Simulation summary

DFT-HSE06 gives As on Zn's site in wurtzite ZnO in P63mc (net spin 0 μB at charge +3 and 1 μB at charge +2) (remark: one charge is never the lowest (negative U); from an extrapolated curve; such values missed their lab check) a reorganization energy in charge state +2, from the optimized geometry of charge state +3 of 1.03 eV and a Huang–Rhys factor S for relaxation in charge state +2 from the geometry of charge state +3 of 30.

DFT-HSE06 predicts that a defect pair of a F-on-O substitution and an Y-on-Hf substitution in HfZrO4 in Pc (polar orthorhombic phase, Hf and Zr in alternate (001) planes, charge +1, spin 1/2, on the O site with 2 Hf and 1 Zr at a mean 2.11 Å, about C1 symmetry, nucleus: Zr with 7 O at 2.05 to 2.24 Å, 2.17 Å from the atom with the most spin) (remark: a lower, rearranged state exists; the isotropic part is numerically unsure by about 3 MHz; the isotropic part lacks core polarization) has a zirconium-91 principal hyperfine coupling (smallest in magnitude) of 10.6 MHz, a zirconium-91 principal hyperfine coupling (intermediate in magnitude) of 12.0 MHz and a zirconium-91 principal hyperfine coupling (largest in magnitude) of 12.9 MHz.

LDA on r2SCAN+rVV10 geometries predicts that the 180° domain wall on (010) in polar orthorhombic (Pca21) HfO2 (with the tetragonal pattern kept and the polar layers in register, at -1% biaxial strain across the polar axis) (remark: not checked against measurements; may be far too low, as this method favours a form midway through the step) has an Eb for whole-wall migration by one step, oxygen staying within its cation tetrahedron of 41.6 mJ/m².

transition-state theory with Eckart tunneling on ωB97M-V//ωB97X-D3(BJ) predicts that the gas-phase proton-transfer reaction SiCl4 + HBr → SiBrCl3 + HCl (remark: this method missed its lab check on rates) has a log10 P_rxn (per collision, T = 100 °C, high-pressure limit) of -27.7, a log10 P_rxn (per collision, T = 200 °C, high-pressure limit) of -22.6, a log10 P_rxn (per collision, T = 300 °C, high-pressure limit) of -19.2 and a log10 P_rxn (per collision, T = 400 °C, high-pressure limit) of -16.8.

DFT-PBEsol gives Cu at the coincidence interface of Ir(111) with N-terminated WC-type TaN(0001) (one solute atom per 1.02 nm², matched at 16:13 surface cells, rotated by 13.9°, TaN strained by 2.7% and 2.7%) (remark: the same calculation in r2SCAN missed its lab check; an idealized interface, with no sites tried inside the TaN; the fracture surfaces are metastable) a change in ideal work of separation per segregant atom, Rice-Wang thermodynamic model, segregant on the TaN fracture surface (negative if embrittling) of 1.08 eV.

ωB97X-D3(BJ) predicts that the gas-phase protolysis Cu(iPr-amd) + (CH3)3CNH2 → Cu((CH3)3CNH) + HiPr-amd (HiPr-amd: N,N'-diisopropylacetamidine, iPr-amd: N,N'-diisopropylacetamidinate) has a length of the newly formed Cu–N bond in the first product of 1.83 Å, a Mayer bond order of the first product's new copper–nitrogen bond of 0.96, a Hirshfeld charge q(Cu) in the first product of 0.35 e, a H–N internuclear separation for the new bond in the second-listed product of 1.01 Å and a Mayer bond order (MBO) of the newly formed H–N bond in the second product of 0.98.

HISS predicts that interstitial Ga near a-SiO2 on a-InGaZnO4, model 2 (0.9 Å into the amorphous InGaZnO4 from interface 2, bonded to 5 O at charge +3, bonded to 3 O + 1 Si at charge +1) (remark: one site in one model; includes a wider rearrangement of the stack; not converged with the cell's size; an unsure charge correction; its depth differs with its charge; the same calculation in HSE06 missed its lab check) has an effective correlation energy U (negative for negative-U behavior), charge state +2 of -3.76 eV.

DFT-r2SCAN predicts that a Zn atom (bonded to 4 O; 2.38 Å from the defect) at interstitial H (charge -1; as a hydroxyl; nearest metals Zn at 2.2 Å, Zn at 2.3 Å, Zn at 2.4 Å, Zn at 2.5 Å and Zn at 2.8 Å) in a-Ga-Zn-O (cation ratio Ga:Zn = 1:1) (remark: not checked against measurements; a learned potential made the glass; metals trap two of the electrons; includes a lasting rearrangement of the glass; without the cell's charged background, about 0.2 eV higher per unit of positive charge; with the core hole its sign may differ) has an initial-state Zn 1s binding energy relative to the average for zinc in the defect-free film of -0.29 eV and an initial-state Zn 1s core-level binding energy shift relative to the same atom in the defect-free structure of 0.06 eV.